Calculations on the (0001) alpha-Zr surface (thickness t = 15.5 Å) with PBE yield a ⟨d_NN⟩ of 3.097 Å, a slab thickness d between the centres of the outermost atoms of 12.69 Å and a shortest interatomic distance d_min of 3.055 Å.
Calculations on a neutral Te interstitial in TiSnS3Te (space group P3m1) (24-atom cell, from the pure elements) with LDA (remark: doubtful: it includes the strain energy of another functional's geometry) yield a defect formation energy of 2.11 eV.
With PBEsol, we obtain for a neutral V_Ge center in ordered Sn0.5Ge0.5Te (space group #123) (32-atom cell, μ_i = μ_i(pure element)) (remark: doubtful) a defect formation energy of 0.22 eV.
Calculations on the (11-20) surface of GdLaO3 (space group P3m1) (5.7 Å film) with PBEsol yield a magnetic moment per atom of 1.40 μB/atom.
Calculations on Zn substituting for Ga (site 1 of 2) in InGaSe2 (space group P3m1) (1 in 8) with LDA (remark: doubtful: the moment doesn't fit the electron count, so bands are partly filled on this k-mesh) yield a net spin magnetic moment per cell of 0.557 μB and a largest on-site spin moment of 0.029 μB.
Calculations on CoCuSn2 (space group #164) with PET-OMat-S (machine-learned potential) (remark: without LO-TO splitting) yield an ω_max(Γ) of 229 cm^-1.
Calculations on the (110) surface of zinc-blende GaSb (space group F-43m) (8.6 Å film) with LDA yield a surface formation energy of 0.65 J m-2.
Calculations on the (10-10) In5GaN6 surface (space group #157) (thickness t = 15.6 Å) with HSE06 yield a calculated E_gap of 1.18 eV.